Simulation summary

We ran HSE06 hybrid DFT on the manganese rhodium cobalt germanide MnRhCoGe in #216 and found that its incompressibility is 158 GPa.

When Ba₆Zn₆Ge₃SnSi₂ in #189 is calculated with PET-MAD-S 1.6 (machine-learned potential), the incompressibility is 46 GPa.

When intermetallic MgHfNiCu in #216 is calculated with DFT (PBEsol), the incompressibility is 127 GPa.

We ran r2SCAN meta-GGA on the calcium arsenide CaAs₂ in #11 and found that its incompressibility is 51 GPa.

We ran MACE-MPA-0 (machine-learned potential) on Ba₄CuAgAu₂O₈ in #139 and found that its incompressibility is 53 GPa.

We ran PET-MAD-S 1.6 (machine-learned potential) on the barium zinc phosphide BaZnP in #12 and found that its incompressibility is 43 GPa.

When intermetallic Sr₂IrIn₂ in #12 is calculated with MACE-MPA-0 (machine-learned potential), the incompressibility is 38 GPa.

When the cesium zinc iodide CsZnI₃ in #12 is calculated with DFT (PBEsol), the incompressibility is 8 GPa.